Calculated properties

RPBE//rev-vdW-DF2 gives loss of one H from AlH2(N(CH3)2)* to form AlH(N(CH3)2)* and H* on mixed Al/Ru-terminated RuAl(110) (remark: this method puts whole depositions too far uphill) a reaction energy (each species adsorbed separately) of 0.07 eV.
HSE06-D3(BJ) gives the band of the antisymmetric C-H stretch of CH3 bonded to Si (6 modes per cell) at the reacting site after the step O-H* + SiMe3(NMe2) → O-SiMe3* + HNMe2 on alpha-cristobalite SiO2 (101) surface carrying 4.9 × 10¹⁴ single silanols/cm² (1.6 nm² supercell) (remark: the product may have lower forms) a mean length of the stretching bonds of 1.093 Å.
RPBE//rev-vdW-DF2 gives the reaction Ni(tmeda)Cl2* + H* → Ni(tmeda)Cl* + HCl* on Al/Ni-terminated NiAl(110) precovered with 11.0 H per nm² (1.64 nm² cell, tmeda: tetramethylethylenediamine) an activation barrier from the separately adsorbed reactants of 1.04 eV.
DD-PBE0 on r2SCAN geometries gives a single Ge impurity in OSG (SiCOH) with a CH3/Si ratio of 1 (mean of per-cell minimum-energy sites) (remark: not checked against measurements; the glass is a bond-switching model) a transition level above valence band (+2/0) of 3.71 eV.
HSE06 on r2SCAN geometries gives Ti-substituted 4H-SiC (P63mc, dopant concentration 7.6×10²⁰ cm⁻³, 1.56% of C positions) (neutral dopant in a periodic supercell, quasi-cubic site with 4 Si neighbors, undoped r2SCAN lattice parameters, Cs site symmetry, without SOC) (remark: not checked against measurements) a calculated mean energy of the lowest impurity band in the gap (above the valence band edge) of 1.11 eV, a calculated bottom of the lowest impurity band in the gap (above the valence band edge) of 1.02 eV, a calculated top of the lowest impurity band in the gap (above the valence band edge) of 1.26 eV, a filling of the lowest impurity band in the gap of 100 %, a share on Ti of the lowest impurity band in the gap of 45 % and a share on Ti's neighbors of the lowest impurity band in the gap of 23 %.
DFT-r2SCAN predicts that Na interstitial at the perfect 60° dislocation in cubic Si (silicon) (Fd-3m, #227) (Burgers vector 1/2⟨110⟩, line along ⟨110⟩, glide plane (111), core structure: glide set, with a 5/7 ring and its core atoms paired along the line, one defect per 15.4 Å of line) has a distance from Na to its nearest atom (at the core, charge +1) of 2.81 Å, a Löwdin charge of Na (at the core, charge +1) of 0.77 e, a distance of its best site from the core's centre (charge +1) of 0.9 Å and an excess Voronoi volume of its best site in the clean core (charge +1) of 6.6 %.
DFT-r2SCAN predicts that polar orthorhombic (Pca21) HfO2 with Mg on 3.12% of the cation sites and W on 3.12% of the cation sites (stress-free, one quasi-random Hf30MgWO64 cell, single domain, axis 1 the long one and 3 along the polarization as counted from fluorite) (remark: not checked against measurements) has a piezoelectric constant e33 of -1.38 C/m², a piezoelectric constant e31 of -2.31 C/m², a piezoelectric constant e32 of -1.55 C/m², a piezoelectric constant e15 of -0.37 C/m² and a piezoelectric constant e24 of 0.61 C/m².
DFT-HSE06 predicts that interstitial Ti in Dy2O3 (Ia-3) (remark: a lower state may be missing; less sure for a partly filled d or f shell; the host's gap may be too narrow; this method missed its lab check) has a transition level above valence band (+4/+3) of 2.44 eV, a transition level below conduction band (+4/+3) of 3.02 eV, a transition level above valence band (+3/+2) of 2.92 eV, a transition level below conduction band (+3/+2) of 2.54 eV, a transition level above valence band (+2/+1) of 4.07 eV and a transition level below conduction band (+2/+1) of 1.39 eV.
PBEsol on r2SCAN+rVV10 geometries predicts that a free-standing (001) film of 6 cation layers cut from antipolar orthorhombic (Pbca) HfO2 (indexed on a 10.0 × 5.2 × 5.0 Å cell, bare, doped with 1 La for Hf and 1 interstitial H per 52 Å² cell, dopants in the second cation layer) (remark: not checked against measurements; includes a move of the H to the surface) has a solution energy (taking up hexagonal La2O3 and H2O and giving off monoclinic HfO2) of -0.568 eV per La and a change on doping in the vacuum-level step (face near the dopants minus far face) of -0.92 eV.
rev-vdW-DF2 predicts that the band of the bend of NH bonded to two Si (the 4th highest in wavenumber of 4 such; one mode per cell) at the reacting site after the step N-H* + SiCl4 → N-SiCl3* + HCl on β-Si3N4(0001) with 6.0 NH2 and 6.0 NH per nm² (1.5 nm² cell) (remark: such values missed their lab check in r2SCAN+rVV10; the product may have lower forms) has a harmonic wavenumber of 953 cm-1.
HSE06 ΔSCF on r2SCAN+rVV10 geometries predicts that a surface Zr atom (bonded to 6 O, and to I of the adsorbate; 1.3 Å below the adsorbate-free surface's top heavy atom) beside reacted HI (split into I (on Zr) and H (on O)) on clean monoclinic ZrO2(-111) slab (coverage = 0.75/nm2) (remark: its lab check passed, but had no case like this; its calibration, in a metal, may not carry over; other products may be lower; less sure for a transition metal in a compound) has a core-level Zr 3d5/2 binding energy (from the vacuum level of the adsorbate-free surface, calibrated to one measured line) of 186.70 eV.
r2SCAN+rVV10 gives a substrate-free Hf0.5Zr0.5O2 film with a thickness of 8 cation layers, cut parallel to the (011) plane of the polar Pca21 crystal (polar axis [001], Hf planes alternating with Zr planes, NH-for-O substitution at a coverage of 1 per 37 Å² on each surface) (remark: not checked against measurements; it may have no barrier to the lower form; sensitive to the arrangement of H; only metastable) a vacuum level at the polarization's positive face minus that at its negative face of -1.13 eV.
PBEsol on HSE06 geometries gives a Cd_{Ga} center in monoclinic gallia (charge +1, spin 1, on the Ga site with 6 O at a mean 2.00 Å, about Cs symmetry, nucleus: Ga with 4 O at 1.82 to 1.88 Å, 1.88 Å from the atom with the most spin, mean of 2 alike) (remark: the isotropic part lacks core polarization) an isotropic ⁶⁹Ga hyperfine coupling a of -20.8 MHz and an axial ⁶⁹Ga hyperfine coupling b (A∥ = a + 2b) of 0.71 MHz.
B3LYP-D4/C-PCM predicts that the intermediate in the aqueous oxidation of the Si-Si bond of SiF3-Si(OH)3 (a cluster model of silicon) by peracetic acid (3 further explicit waters, etchant at 1 mol/L, multistep oxidation; at this point: adduct) has a Si-Si distance (bond to the leaving group) of 2.367 Å, a Si-O distance (new bond) of 1.809 Å and an angle between the new bond and the bond to the leaving group of 84 degrees.
transition-state theory on r2SCAN+rVV10 with PBEsol's prefactor predicts that a single Co adatom on the Cu(100) surface alloy with 25 at.% Ru in the outermost layer (remark: not checked against measurements; the program warned about an electronic state; the slab's magnetism may be an artefact; the added element's arrangement is assumed) has a rate per path of hopping in the easiest direction (25 °C) of 4.0 s⁻¹, a rate per path of hopping in the easiest direction (100 °C) of 1100 s⁻¹, a rate per path of hopping in the easiest direction (250 °C) of 620000 s⁻¹ and a rate per path of hopping in the easiest direction (400 °C) of 2.1e+07 s⁻¹.
DFT-r2SCAN gives an O atom (bonded to 1 In and 2 Ga; 3.35 Å from the defect) at an O vacancy (charge +2; the missing O was bonded to 1 In, 1 Ga and 1 Zn; nearest metals In at 2.1 Å, Ga at 2.4 Å, Zn at 2.7 Å, Ga at 3.6 Å and Ga at 3.7 Å) in amorphous InGaZnO4 (cooled at 3 K/ps) (remark: such values missed their lab check; a learned potential made the glass; includes a lasting rearrangement of the glass) a quadrupole coupling C_Q of ¹⁷O of 4.70 MHz and a field-gradient asymmetry η of 0.74.
DFT-r2SCAN gives an In atom (bonded to 6 O; 3.89 Å from the defect) at interstitial H (charge -1; as H on metal; nearest metals In at 2.1 Å, In at 2.2 Å, In at 2.4 Å, In at 2.5 Å and In at 3.2 Å) in amorphous In2O3 (remark: such values missed their lab check, which had only other elements; a learned potential made the glass; usually not the lowest form at this charge; includes a lasting rearrangement of the glass) a quadrupole coupling C_Q of ¹¹⁵In of -109 MHz and a field-gradient asymmetry η of 0.45.
harmonic transition-state theory on r2SCAN+rVV10//rev-vdW-DF2 predicts that the reaction N2H4* → 2 NH2* on Mo(321) precovered with 12.6 NH per nm² (1.11 nm² cell) (remark: the same calculation in rev-vdW-DF2 missed its lab check on clean surfaces' barriers; the barrier may be too high, as the path starts above the reactants' lowest state; any barrier to entering the layer is left out) has a log10 of the reaction probability per collision from the gas (300 °C, if the layer doesn't block it) of 0.0.
DFT (LDA) predicts that a bilayer of WSiGeN4 (N-Si-N-W-N-Ge-N from the bottom) in AbBcBbA CbBaBbC stacking (sites lettered from the bottom, anions in capitals) (remark: not checked against measurements) has a valence band maximum relative to the vacuum above of -5.680 eV and a conduction band minimum relative to the vacuum above of -4.504 eV.
DFT-r2SCAN predicts that a Zn atom (bonded to 4 O; 2.87 Å from the defect) at an O vacancy (charge 0; the missing O was bonded to 3 Zn; nearest metals Zn at 1.5 Å, Zn at 1.7 Å, Zn at 1.7 Å, Zn at 2.9 Å and Zn at 3.2 Å) in In-Zn-O in the amorphous phase (In:Zn at. ratio 1:2) (remark: not checked against measurements; a learned potential made the glass; with the core hole its sign may differ) has an initial-state Zn 1s binding-energy shift (relative to its element's mean in the defect-free film) of -0.04 eV and an initial-state Zn 1s binding-energy shift (relative to the same atom without the defect) of 0.14 eV.
optB86b-vdW on r2SCAN geometries gives vacancy-mediated migration of vanadium in orthorhombic Mo2C (dimolybdenum carbide) (Pbcn, #60) (on the Mo site, paired with a V_Mo, axes a < c < b, rich limits from the pure elements or spontaneous vacancy formation, competing phases ignored) (remark: the same calculation in r2SCAN missed its lab check; a structure wasn't relaxed in its final electronic state; diffusion in real samples may be far faster) an activation energy of diffusion with equilibrium vacancies (Mo-rich) of 5.29 eV and an activation energy of diffusion with equilibrium vacancies (C-rich) of 5.01 eV.
PBEsol ΔSCF on HSE06 geometries gives an O atom (bonded to 2 Si at 1.58 to 1.68 Å with an angle of 159°; 2.6 Å from the defect's centre; 0.6 Å into the amorphous SiO2 from the interface) at a regular Si-Si bond with added F (charge +1; 0.2 Å into the amorphous SiO2 from the interface) in a stack of SiO2/Si(001) interface (remark: atoms' shifts narrowly missed their lab check; one small model of the interface) a core-level O 1s binding-energy shift (relative to the mean line inside the amorphous SiO2 without the defect) of 0.29 eV, an initial-state part of the O 1s shift (relative to the mean line inside the amorphous SiO2 without the defect) of 1.18 eV and a final-state (screening) part of the O 1s shift (relative to the mean line inside the amorphous SiO2 without the defect) of -0.89 eV.
rev-vdW-DF2 gives a chemisorbed atomic H layer on the Ru(10-10) surface (H at a coverage of 10.1 × 10¹⁸ atoms m⁻²) (remark: this method missed its lab check on pure metals) a mean adsorption energy per H atom (H taken from gaseous ½ H2, negative if exothermic) of -0.56 eV.
HSE06 (relaxed in HSE06) predicts that interstitial H in amorphous In-Ga-Zn-O with an In:Ga:Zn atomic ratio of 2:3:1 (remark: a learned potential made the glass; not checked against measurements; in r2SCAN it would probably ionise first at some sites) has a standard deviation over sites of the lowest single-hop barrier (charge -1, H moves among the metals) of 0.31 eV.
DFT-r2SCAN predicts that non-polar orthorhombic (Pbcn) Hf0.5Zr0.5O2 with Sr on 3.12% of the cation sites and Ta on 6.25% of the cation sites (stress-free, one quasi-random Zr15Hf14Ta2SrO64 cell) (remark: not checked against measurements) has a shortest edge of the pseudocubic cell of 4.951 Å, a middle edge of the pseudocubic cell of 5.238 Å and a longest edge of the pseudocubic cell of 5.750 Å.
RPBE//rev-vdW-DF2 gives the reaction CH3NH2* → CH3NH* + H* on Al-terminated D023-ZrAl3(110) (remark: a stray imaginary mode, so a lower structure may lie near) an activation barrier from the adsorbed reactant of 1.15 eV and an energy of the transition state relative to the gas-phase reactant of 0.47 eV.
r2SCAN with half a core hole gives an O atom (neighbours Ga at 1.83 Å (which has 4 O), Ga at 1.89 Å (4 O), Zn at 2.18 Å (5 O), In at 2.50 Å (6 O); 3.86 Å from the defect) at an O vacancy (charge +2; the missing O was bonded to 3 Ga; nearest metals Ga at 1.9 Å, Ga at 2.1 Å, Ga at 2.4 Å, Ga at 3.3 Å and Ga at 3.3 Å) in amorphous In-Ga-Zn oxide (In:Ga:Zn = 1:3:2) (1 eV broadening, energy scale calibrated to ZnO's measured peak) (remark: not checked against measurements; a learned potential made the glass; includes a lasting rearrangement of the glass) a peak cross-section of the O K-edge absorption (1st of 3 peaks) of 1.11 Mb, a peak cross-section of the O K-edge absorption (2nd of 3 peaks) of 1.12 Mb and a peak cross-section of the O K-edge absorption (3rd of 3 peaks) of 0.94 Mb.
PBEsol on HSE06 geometries predicts that Y_{Hf}-Ta_{Hf} in baddeleyite-type hafnium dioxide (charge -1, spin 1/2, about C1 symmetry, nucleus: Y with 7 O at 2.17 to 2.36 Å, part of the defect, 3.31 Å from the atom with the most spin) has a net spin on the atom (in its Voronoi cell) of 0.002 electrons.
DFT-PBEsol gives diffusion of the pair of substitutional S and a vacancy on Si sites along the (114)[1-10] symmetric tilt grain boundary in C11b MoSi2 (remark: not checked against measurements) a migration barrier (along [1-10]) of 2.13 eV, a migration barrier (along [22-1]) of 3.60 eV, a migration barrier in the easiest direction minus the bulk's of 1.01 eV and a migration barrier in the easiest direction minus the bulk's, plus the segregation energy of -1.57 eV.
PW6B95-D3(BJ)//ωB97X-D3(BJ) gives the vapor-phase protonolysis of Ta(N(CH3)2)5 with HCOOH, yielding Ta(N(CH3)2)4(HCOO) + HN(CH3)2 (remark: the same calculation in ωB97M-V missed its lab check on transition metals' reaction enthalpies) a reaction enthalpy at 298 K of -96.5 kJ/mol.
r2SCAN+rVV10 predicts that the band of the bend of OH bonded to two Al (mixed with the bend of OH bonded to two Al and Mo; the 2nd highest in wavenumber of 3 such; 5 modes per cell) at the reacting site after the step O-H* + O-MoF5* → (O)2MoF4* + HF (earlier: MoF6 binds at O-H and loses F as HF) on hydroxylated α-Al2O3(0001) with a bridging OH density of 15.3 nm⁻² (1.4 nm² supercell) (remark: such values missed their lab check in r2SCAN+rVV10; the product may have lower forms) has a harmonic wavenumber (intensity-weighted mean) of 929 cm-1 and a harmonic wavenumber with D in place of H of 734 cm-1.
DFT-PBEsol gives diffusion of the pair of substitutional Cl and a vacancy on Si sites along the (114)[1-10] symmetric tilt grain boundary in C11b WSi2 (remark: not checked against measurements) a segregation energy from the same defect in bulk WSi2 (negative if bound) of -2.87 eV.